Calculated properties

crystal, space group, case, theory, remark, result
NbS₂, -, "nanosheet, uniaxial strain of -3% in the sheet plane, transverse to the shortest primitive vector", PET-OMAD-S (machine-learned potential), -, strain energy per atom 6.548 meV per atom; 2D uniaxial stress σ (positive in tension) -2.268 N/m
ScGa2AlN4, P3m1, +2.4% biaxial strain in the (0001) plane, PET-OMat-S (machine-learned potential), -, strain energy per atom 13.79 meV per atom; ⟨σ_∥⟩ (tension positive) 7.208 GPa
2H-Se₂W, -, -2% equibiaxial strain in (0001), PET-OMAD-S+D3(BJ) (machine-learned potential), -, strain energy per atom 12.58 meV per atom; ⟨σ_∥⟩ (tension positive) -5.454 GPa
monoclinic Co₂NiO₄Pd, "P2/m, monoclinic", -1.5% equibiaxial strain in (100), CHGNet 0.3.0 (machine-learned potential), -, strain energy per atom 2.187 meV per atom; ⟨σ_∥⟩ (tension positive) -2.401 GPa
rhombohedral GaInO₃, "R32, rhombohedral", +0.5% equibiaxial strain in (0001), PET-OMat-S (machine-learned potential), -, strain energy per atom 0.580 meV per atom; ⟨σ_∥⟩ (tension positive) 1.508 GPa
orthorhombic ordered Ge₀.₇₅Si₀.₂₅O₂, "Cmmm, orthorhombic", "(001) biaxial strain, ε_∥ = +3%, ε_⊥ = 0", DFT-PBEsol, -, strain energy per atom 21.28 meV per atom; ⟨σ_∥⟩ (tension positive) 11.89 GPa
trigonal ordered HgS₀.₅Se₀.₅, "P3m1, trigonal", +3% equibiaxial strain in (0001), Stillinger-Weber (force field), -, strain energy per atom 14.16 meV per atom; ⟨σ_∥⟩ (tension positive) 2.786 GPa
tetragonal Pt₄Ru, "I4/mmm, tetragonal", -0.75% equibiaxial strain in (001), SevenNet-0 (machine-learned potential), -, strain energy per atom 1.048 meV per atom; ⟨σ_∥⟩ (tension positive) -1.462 GPa
trigonal As₂S₆SnTl₂, "P-3, trigonal", +1.2% equibiaxial strain in (0001), PET-OMAD-S (machine-learned potential), -, strain energy per atom 2.064 meV per atom; ⟨σ_∥⟩ (tension positive) 1.096 GPa
bayerite AlH₃O₃, -, -1% equibiaxial strain in (100), PBE+D3(BJ), -, strain energy per atom 1.348 meV per atom; ⟨σ_∥⟩ (tension positive) -2.332 GPa
monoclinic AgCu₇O₄, "P2/m, monoclinic", "(010) biaxial strain, ε_∥ = +1.5%, ε_⊥ = 0", DFT-PBEsol, -, strain energy per atom 3.864 meV per atom; ⟨σ_∥⟩ (tension positive) 3.290 GPa
cubic AlLaO₃, -, +1% equibiaxial strain in (001), DFT-PBEsol, -, strain energy per atom 2.553 meV per atom; ⟨σ_∥⟩ (tension positive) 3.835 GPa
orthorhombic O₂Si, "Cmcm, orthorhombic", -0.5% equibiaxial strain in (100), Tersoff (force field), -, strain energy per atom 0.327 meV per atom; ⟨σ_∥⟩ (tension positive) -0.538 GPa
Sr2TiNbO6, P4/mmm, +0.5% biaxial strain in the (001) plane, SevenNet-0 (machine-learned potential), -, strain energy per atom 0.649 meV per atom; ⟨σ_∥⟩ (tension positive) 1.572 GPa
hexagonal CdS, "P6₃mc, hexagonal", under +3.6% shear between [11-20] and [1-100], Stillinger-Weber (force field), -, strain energy per atom 4.226 meV per atom; shear stress 1.503 GPa
tetragonal Al₄CuRu, "P4/nmm, tetragonal", -2% equibiaxial strain in (001), DFT-r2SCAN, doubtful, strain energy per atom 6.733 meV per atom
monoclinic ordered Sc₀.₇₅Al₀.₂₅N, "P2₁/m, monoclinic", -1.2% equibiaxial strain in (001), DFT-PBEsol, -, strain energy per atom 5.205 meV per atom; ⟨σ_∥⟩ (tension positive) -6.496 GPa
orthorhombic O₈TaW₂, "Amm2, orthorhombic", -0.8% strain applied along the [010] axis, PET-OMat-S (machine-learned potential), -, strain energy per atom 0.855 meV per atom; uniaxial tensile stress (negative in compression) -2.876 GPa
trigonal ordered AlAs₀.₅Sb₀.₅, "P3m1, trigonal", +2% equibiaxial strain in (0001), DFT-PBEsol, -, strain energy per atom 8.197 meV per atom; ⟨σ_∥⟩ (tension positive) 2.486 GPa
wurtzite AlP, -, "+3% [1-100] uniaxial strain, lateral dimensions fixed", DFT-PBEsol, -, strain energy per atom 8.373 meV per atom; uniaxial tensile stress (negative in compression) 4.232 GPa
monoclinic Pb₆SSe₂Te₃, "C2/m, monoclinic", "(001) biaxial strain, ε_∥ = +3.6%, ε_⊥ = 0", PET-OMAD-S (machine-learned potential), -, strain energy per atom 21.74 meV per atom; ⟨σ_∥⟩ (tension positive) 3.006 GPa
monoclinic C₂N₃Nb₂W₃, "Pm, monoclinic", "(010) biaxial strain, ε_∥ = +3%, ε_⊥ = 0", DFT (LDA), doubtful, strain energy per atom 49.19 meV per atom
S₂Sn, -, "nanosheet, strained +3% along both in-plane axes", DFT (LDA), -, strain energy per atom 18.52 meV per atom; mean in-plane stress (σ_xx + σ_yy)/2 (negative in compression) 2.511 N/m
hexagonal O₃W, "P6/mmm, hexagonal", "+1% [11-20] uniaxial strain, lateral dimensions fixed", DFT-PBE, -, strain energy per atom 1.566 meV per atom; uniaxial tensile stress (negative in compression) 3.630 GPa